Calculated properties

precursor complex in the gas-phase formation of Si(OSiH3)3(OSiCl2(CH2CH2CH3)) and HCl from SiCl3(CH2CH2CH3) and Si(OH)(OSiH3)3, singlet; second reactant: a molecular model of a lone silanol; surface modeled: silica by ωB97X-D3(BJ) => S − S(separated reactants) at 298 K and 1 bar -195.9 J/(mol K), net Hirshfeld charge on the first reactant moiety 0.11 e
gaseous Si(SiCl3)Cl, name: chloro(trichlorosilyl)silicon by r2SCAN-D4//ωB97X-D3(BJ) (remark: not checked against measurements) => electron affinity (vertical) 2.12 eV, adiabatic electron affinity 2.52 eV, anion vertical electron detachment energy (VEDE) 2.79 eV
amorphous Si2N2O surface terminated with 1.7 NH2, 3.4 OH and 3.4 NH groups per nm², reaction O-H* + MoO2Cl2 → O-MoO2Cl* + HCl at a full inhibitor layer of (dimethylamino)trimethylsilane (bound by SiMe3(NMe2) + H* → SiC3H9* + C2H7N; 2.5 per nm²), 1.18 nm² periodic slab model by HSE06-D3(BJ)//r2SCAN+rVV10 (remark: not checked against measurements; its edge-sharing tetrahedra may be unusually reactive; one patch of a glass that a learned potential made; the slab has a lower form) => saddle-point energy relative to the isolated reactants 0.82 eV, barrier height measured from the adsorbed state 1.38 eV, E(adsorbed products) − E(separated reactants) 0.69 eV, ΔEr for non-interacting reactants going to non-interacting products 0.33 eV
the gas-phase dissociative ionization e⁻ + c-C4H7F → C4H7⁺ (SMILES [CH]1CCC1) + F + 2 e⁻, parent molecule: fluorocyclobutane by PBE0-D3(BJ)//ωB97X-D3(BJ) => 0 K thermochemical limit for the reaction 11.80 eV
α-cristobalite SiO2(101) with 4.9 F per nm², etch step (*O)SiF3 + HCl(g) → *OH + SiClF3(g) (HCl breaking the last Si-O back bond; once the site has reacted with 2 HF), 1.63 nm² cell by HSE06-D3(BJ)//r2SCAN+rVV10 with a ωB97M-V cluster correction (remark: r2SCAN+rVV10 missed its lab check on barriers) => barrier height ΔE‡ above the adsorbed pre-reaction complex 1.40 eV, ΔETS vs. isolated reactants 1.15 eV, reverse barrier height measured from the adsorbed product state 1.07 eV, largest forward energy span between any two states of the reaction profile, including desorption 1.40 eV
AlCl3 on Cu(111) by RPBE//rev-vdW-DF2 (remark: the same calculation in rev-vdW-DF2 missed its lab check) => chemisorption or physisorption energy (negative if bound) -0.26 eV, formation energy E_f with respect to solid aluminum and gaseous HCl and H2 -3.15 eV
gas-phase reaction CH3Cl → CH2Cl + H by a collision-limit estimate on PBE0-D3(BJ) (remark: not checked against measurements) => log10 of the upper limit to the high-pressure-limit rate constant (s⁻¹) at 200 °C -26.8, log10 of the upper limit to the high-pressure-limit rate constant (s⁻¹) at 300 °C -19.0, log10 of the upper limit to the high-pressure-limit rate constant (s⁻¹) at 400 °C -13.6
amorphous InGaZnO4 of low density (5.24 g/cm³), Ga atom (with a share of the trapped electrons; neighbours O at 1.86, 1.89 and 1.97 Å; nearest metal Zn at 2.49 Å; 1.37 Å from the defect) at an O vacancy (charge 0; the missing O was bonded to 1 In, 1 Ga and 1 Zn; nearest metals Ga at 1.4 Å, Zn at 1.8 Å, In at 2.2 Å, Zn at 3.0 Å and In at 3.5 Å) by r2SCAN ΔSCF (remark: not checked against measurements; a learned potential made the glass) => XPS chemical shift ΔEb of the Ga 2p level relative to its mean in the defect-free film -0.61 eV
an isolated pair of neutral Li and Mo atoms, lowest electronic state found, relative to the separate atoms by scalar-relativistic CCSD(T) (remark: not checked against measurements) => pair interaction energy at an interatomic distance of 1.4 Å 6.000 eV, pair interaction energy at an interatomic distance of 1.5 Å 4.702 eV
a 6-layer stack of BN in Ab Bc Ab Bc Ab Bc stacking, sites lettered from the bottom, anions in capitals by HSE06 on r2SCAN+rVV10 geometries (remark: not checked against measurements) => energy of the valence band top at K measured from the vacuum level above -6.513 eV, layer 1 contribution to the VBM (layers counted from the bottom) 97 %, layer 2 contribution to the VBM (layers counted from the bottom) 0.00 %, layer 3 contribution to the VBM (layers counted from the bottom) 3 %, layer 4 contribution to the VBM (layers counted from the bottom) 0.00 %, layer 5 contribution to the VBM (layers counted from the bottom) 0.00 %
wurtzite BeO alloyed with Zn at 16.7% of the cation sites, fully relaxed, single Be40Zn8O48 SQS, single domain by r2SCAN+rVV10 (remark: not checked against measurements) => piezoelectric stress constant e33 0.50 C/m², piezoelectric stress constant e31 -0.29 C/m², piezoelectric stress constant e15 -0.15 C/m², piezoelectric modulus e31,f of a laterally clamped film -0.42 C/m²
gas-phase addition pathway from VOCl3 + BH3 to VH(BH2O)Cl3 by transition-state theory with Eckart tunneling on PBE0-D3(BJ)//ωB97X-D3(BJ) (remark: not checked against measurements; one step's saddle wasn't found in DFT; overstated, as the saddle lies below the reactants; may be far slower at low pressure) => log10(k∞/cm³ molecule⁻¹ s⁻¹) at 100 °C -12.1, log10(k∞/cm³ molecule⁻¹ s⁻¹) at 200 °C -12.3, log10(k∞/cm³ molecule⁻¹ s⁻¹) at 300 °C -12.5, log10(k∞/cm³ molecule⁻¹ s⁻¹) at 400 °C -12.5
CuInP2S6-type monolayer of CuInP2Se6, uniform polarization reversal at fixed lattice, starting with the dipole pointing up, s is the path length over all atoms by r2SCAN+rVV10 (remark: not checked against measurements) => electrostatic potential discontinuity Δφ(s = 0.28 Å), upper vacuum minus lower 0.34 V, electrostatic potential discontinuity Δφ(s = 0.55 Å), upper vacuum minus lower 0.28 V, electrostatic potential discontinuity Δφ(s = 0.83 Å), upper vacuum minus lower 0.20 V, electrostatic potential discontinuity Δφ(s = 1.09 Å), upper vacuum minus lower 0.10 V, electrostatic potential discontinuity Δφ(s = 1.38 Å), upper vacuum minus lower 0.00 V
rupture of the Sn–O linkage of Sn(OH)3–OSi(OH)3 (a molecular model of tin silicate) on reaction with H3PO4 in water, 3 added explicit waters, c(etchant) = 1 mol/L, via initial addition of the new group to the metal by PBE0-D3(BJ)/SMD//B3LYP-D4 (remark: this method missed its lab check; includes the metal's uptake of water; the metal may hold too few waters; forms with a further bridge, which can be much lower, were left out) => relative Gibbs energy of the pre-reactive complex (25 °C, separated reactants as zero) -27.6 kJ/mol, ΔG_TS1 relative to the sum of the isolated reactants (Sn–O bond making, T = 25 °C) -5.8 kJ/mol, free energy of intermediate 1 (bond not yet cleaved, new ligand other than water bound to the metal) at 25 °C with respect to the separated reactants -65.3 kJ/mol, TS2 free energy vs. free reactants (2 H transfers, 25 °C) -41.7 kJ/mol, Gibbs free energy of the second intermediate (bond intact, new non-water ligand on the metal) relative to the separated reactants at 25 °C -43.1 kJ/mol, ΔG of the product complex vs. separated reactants (25 °C) -47.2 kJ/mol
P42/nmc HfO2 with 12.5 cation% Ce layered plane by plane into adjacent cation planes normal to the polar phase's c-axis, σ = 0, Hf28Ce4O64 supercell by PBEsol (remark: the same calculation in r2SCAN+rVV10 missed its lab check; the tetragonal cell is distorted, and is tetragonal only on average) => mean static k value at fixed strain 30.9, smallest principal value of εr^S (static) 27.3, second-largest principal static permittivity at constant strain 32.3, ε_max^S (static, largest principal value) 33.1
reaction ZrCl3* → ZrCl2* + Cl* on Si-terminated ZrSi2(021) (axes c < a < b) by r2SCAN+rVV10//rev-vdW-DF2 (remark: this method puts whole depositions too far uphill) => ΔE_rxn (species adsorbed separately) -0.05 eV
wurtzite Al0.75Sc0.25N with Ca on 2.08% of the cation sites and Zr on 2.08% of the cation sites, stress-free, one quasi-random Al34Sc12ZrCaN48 cell, uniform polarization reversal through the layered hexagonal structure by r2SCAN+rVV10 => volume per cation at the transition state 21.83 Å^3, c/a ratio in the transition-state geometry 1.287, calculated VBM–CBM gap (at the transition state) 2.29 eV
OH adsorbed on Si(100)-(2×1), with one H on each dimer atom, coverage 0.85 per nm², intact by r2SCAN+rVV10 (remark: a bond of the surface opens) => surface deformation energy 2.18 eV, adsorbate distortion energy 0.01 eV, interaction energy between the deformed adsorbate and the deformed surface -4.76 eV, change in nonlocal dispersion energy on adsorption -0.09 eV, zero-point vibrational energy difference upon adsorption 0.13 eV, top harmonic vibrational wavenumber of the adsorbate 3835 cm-1
CO adsorbed on Ru(0001) already carrying 13.8 O adatoms per square nanometre, periodic surface cell of 1.02 square nanometres by optB88-vdW//rev-vdW-DF2 (remark: the same calculation in rev-vdW-DF2 missed its lab check on clean surfaces) => chemisorption or physisorption energy (negative if bound) -0.73 eV, shift in adsorption energy vs. the clean surface (positive if weaker) 1.25 eV
otherwise H-saturated Si(001)(2×1), reaction I* + H* → HI(g) (recombinative desorption) at facing atoms of two dimer rows (Si-I and Ge-H), 2.36 nm² simulation cell by r2SCAN+rVV10 (remark: not checked against measurements; a state with two lone dangling bonds may have a lower, spin-polarized form) => reaction energy to the separated products 3.02 eV
the reaction Al(N(CH3)2)2* → Al(N(CH3)2)* + N(CH3)2* on Al/Ir-terminated IrAl(110) by optB88-vdW//rev-vdW-DF2 (remark: this method puts whole depositions too far uphill) => ΔE_rxn (species adsorbed separately) 0.66 eV
gaseous IrCp(NH3)⁺, doublet, cation of: ammine(cyclopentadienyl)iridium by ωB97X-D3(BJ) => Ir partial atomic charge (Hirshfeld) 0.27 e, sum of Hirshfeld atomic charges over the C5H5 ligand 0.35 e, Hirshfeld fragment charge of the coordinated ammonia molecule 0.38 e, Hirshfeld spin population on the Ir atom 0.72, Hirshfeld spin population ρs(Cp) 0.25, Hirshfeld spin population on coordinated ammonia 0.04
amorphous Al2O3 surface with 7.2 fluorine atoms per square nanometer, etch step *AlF2 + HCl(g) → *AlF2-Cl + H (on 1 O) (HCl splitting its H-Cl bond), site with one Al initially bonded to two F (1.65, 1.72 Å) and two O (1.79, 1.82 Å), cell area 1.11 nm² by transition-state theory on RPBE//r2SCAN+rVV10 (remark: not checked against measurements; one patch of a glass that a learned potential made; one site of one small amorphous model; the surface is metastable, as it has a lower form) => base-10 logarithm of the reaction rate in s⁻¹ per unoccupied site, starting from the gaseous reactant at 1 Torr and 250 °C -5.6, base-10 logarithm of the reaction rate in s⁻¹ per unoccupied site, starting from the gaseous reactant at 1 Torr and 600 °C -2.3, log10 k (k in s⁻¹, reaction from the adsorbed state, 25 °C) -5.7, log10 k (k in s⁻¹, reaction from the adsorbed state, 250 °C) 2.1
Σ33 (714)[11-2] symmetric tilt grain boundary in CsCl-type RuAl by LDA + Landauer transport (remark: the same calculation in r2SCAN missed its lab check on pure metals' clean boundaries; its magnetic state is unsure) => areal resistance 1.02 fΩ m², average electron reflection coefficient 57.9 %, area-normalized Landauer conductance 0.5692 ×10¹⁵ S/m²
the gas-phase reaction MoOCl4 + HF → MoOFCl3 + HCl by transition-state theory on CCSD(T)//PBE0-D3(BJ) (remark: not checked against measurements; the barrier from the reactants' complex may be much higher) => log10(k′/s⁻¹), with k′ the pseudo-first-order rate constant at 100 Pa co-reactant and 200 °C -0.6, log10(k′/s⁻¹), with k′ the pseudo-first-order rate constant at 100 Pa co-reactant and 300 °C 0.0, log10(k′/s⁻¹), with k′ the pseudo-first-order rate constant at 100 Pa co-reactant and 400 °C 0.5
the Σ83 (992)[1-10] symmetric tilt grain boundary in bcc Ta by r²SCAN (remark: may depend on the cell's size) => largest cavity radius, center to nearest nucleus 2.07 Å
hydroxylated monoclinic HfO2(-111), with 2.3 terminal OH and 2.3 bridging OH per nm², C atom (bonded to 3 H and C) of intact adsorbed acetic acid, coverage 0.76 per nm² by r2SCAN ΔSCF on r2SCAN+rVV10 geometries (remark: not checked against measurements; at best metastable, as a reacted form is lower) => C 1s XPS chemical shift referenced to the C atom bonded to C and 3 H in the free AcOH molecule -0.80 eV, initial-state C 1s CLS vs. C with 3 H and one C as nearest neighbors in AcOH vapor 0.38 eV, C 1s final-state shift vs. C with 3 H and one C as nearest neighbors in AcOH vapor -1.18 eV
RhHCl2···Al(CH3)2Cl product complex formed by gas-phase ligand exchange between RhCl3 and AlH(CH3)2, spin multiplicity 1 by ωB97X-D3(BJ) (remark: a ground state's spin is unsure) => S − S(separated reactants) at 298 K and 1 bar -194.4 J/(mol K)
a-Ga2O3, O atom (bonded to 3 Ga; 3.39 Å from the defect) (the lower in coupling of 2 such) at an O vacancy (charge 0; the missing O was bonded to 3 Ga; nearest metals Ga at 1.7 Å, Ga at 1.9 Å, Ga at 3.1 Å, Ga at 3.2 Å and Ga at 3.7 Å) by HSE06 on r2SCAN geometries (remark: such values missed their lab check; a learned potential made the glass; includes a lasting rearrangement of the glass) => nuclear quadrupole coupling constant C_Q of ¹⁷O 5.07 MHz
reaction MoO2F2(g) + 2 NH3(g) → Mo(s) + N2(g) + 2 H2O(g) + 2 HF(g) by ωB97M(2) with measured sublimation enthalpies (remark: the same calculation in ωB97M-V missed its lab check) => ΔHr at 298 K 0.70 eV
isolated neutral Si–Si diatomic system, for the lowest-energy unrestricted determinant found by scalar-relativistic r2SCAN => number of excess majority-spin electrons at a distance of 0.7 Å 0.00, number of excess majority-spin electrons at a distance of 0.8 Å 0.00, number of excess majority-spin electrons at a distance of 0.9 Å 0.00, number of excess majority-spin electrons at a distance of 1 Å 0.00, number of excess majority-spin electrons at a distance of 1.1 Å 0.00, number of excess majority-spin electrons at a distance of 1.2 Å 0.00
fourth transition state in the aqueous cleavage of the Si-O bond of SiF3-OSiH3 (a cluster model of SiO2) by F⁻, 3 further explicit waters, etchant at 1 mol/L, associative path; at this point: Si-O breaks by ωB97M-V/SMD//B3LYP-D4 => Si-O WBO (bond to leaving group) 0.07, IAO partial charge of the central Si 2.03 e, IAO charge q(O) of the leaving atom -0.91 e